According to LDA, YBiSe$_3$ (Cmc2$_1$, orthorhombic) has a formation energy from the elements of -1.08 eV atom⁻¹.
At the r2SCAN level, MnNiSi (P-62m) (remark: the magnetic order is undecided) shows a net magnetization of 1.09 μB/atom. In experiments on MnNiSi (Pnma), the saturation moment per atom is 0.773 μB (300 K, at 20 kOe).
At the r2SCAN level, RbMn$_2$CuSb$_2$ (P4/nmm, tetragonal) shows a net magnetization of 0.00 μB/atom.
According to r2SCAN, chalcopyrite copper aluminum ditelluride has a D$_{calc}$ of 5.24 g/cc, a formation energy ΔE$_{cp}$ relative to the most competing phases of -35 meV atom⁻¹ and a cohesive energy per atom of 3.43 eV atom⁻¹. Experiment gives CuAlTe2 (I-42d) a density of 5.5 g/cm³ (chalcopyrite).
At the r2SCAN+rVV10 level, O3-type sodium chromium disulfide (R$\bar{3}$m, rhombohedral) shows a D$_{calc}$ of 3.28 g/cc and a cohesive energy per atom of 4.04 eV atom⁻¹. Measurements on it find a density of 3.3 g/cm³ (caswellsilverite, calculated from cell, X-ray).
According to r2SCAN+D4, GaI$_2$Br (P2$_1$/c, monoclinic) has a formation energy from the elements of -0.67 eV atom⁻¹.
At the HSE06 level, RbIn$_2$SbO$_6$ (C2/m, monoclinic) shows a calculated bandgap energy of 3.98 eV.
According to r2SCAN+U, Ac$_2$Ni$_2$O$_5$ (Pbam, orthorhombic) has a maximum magnetic moment on an individual atom of 1.57 μB, a magnetic polarization J of 0.00 T and an energetic preference for ferromagnetism over the lowest-lying alternative ordering of -94 meV per magnetic atom.
At the r2SCAN level, HfMnPd$_2$ (I4/mmm, tetragonal) shows a net magnetization of 0.00 μB/atom.
According to HSE06, Sr$_2$BN$_2$I (P6$_3$/mmc, hexagonal) has a calculated bandgap energy of 3.63 eV.
According to r2SCAN+rVV10, Cs3RbSe2 (Pmc21) has a V/N of 41.5 Å³ per atom.
According to r2SCAN, Fe$_7$PdN (I$\bar{4}$m2, tetragonal) has a net magnetization of 2.23 μB/atom.
At the r2SCAN level, Na$_2$PdSe$_2$ (Cmc2$_1$, orthorhombic) shows a formation energy from the elements of -0.95 eV atom⁻¹.
At the r2SCAN+U level, LiFeO$_2$ (lithium iron(III) oxide) (Pmc2$_1$, orthorhombic) shows a maximum magnetic moment on an individual atom of 3.72 μB, a magnetic polarization J of 0.00 T and an energetic preference for ferromagnetism over the lowest-lying alternative ordering of -251 meV per magnetic atom. In the lab, LiFeO2 (tetragonal, I41/amd) shows an ordered moment of 4.5 μB (for Fe, 77 K).
According to r2SCAN, YGeB (P$\bar{6}$m2, hexagonal) has a net magnetization of 0.00 μB/atom.
At the r2SCAN+rVV10 level, Fr$_2$TeAt$_6$ (Fm$\bar{3}$m, cubic) shows a calculated bandgap energy of 0.79 eV.
According to r2SCAN, Ca$_9$Ag$_2$Zn$_7$ (Pmmm, orthorhombic) has a calculated bandgap energy of 0.00 eV.
According to r2SCAN, UHf$_3$N$_4$ (I4/mmm, tetragonal) (remark: the magnetic order is undecided) has a net magnetization of 0.00 μB/atom.
According to r2SCAN, CsTlPb (Cm) (no spin) has a V/N of 45.6 Å³ per atom.
At the r2SCAN level, AcCdInO$_4$ (Pca2$_1$, orthorhombic) shows a calculated bandgap energy of 1.75 eV.
According to r2SCAN, CsNpO$_4$ (Pbam, orthorhombic) (no spin) has a formation energy from the elements of -2.63 eV atom⁻¹.
At the G0W0 with the Bethe-Salpeter equation (from r2SCAN) level, LiBeBO$_3$ (Cc, monoclinic) shows a lowest direct exciton energy (G0W0+BSE) of 10.61 eV and a calculated exciton binding energy E$_b$ accounted for in the optical band gap of 0.99 eV.
According to r2SCAN, NaW$_2$O$_6$ (P$\bar{4}$m2, tetragonal) has a formation energy from the elements of -2.19 eV atom⁻¹.
According to HSE06, YAuSe$_2$ (Pnnm, orthorhombic) has a calculated E$_g$ (direct) of 2.08 eV.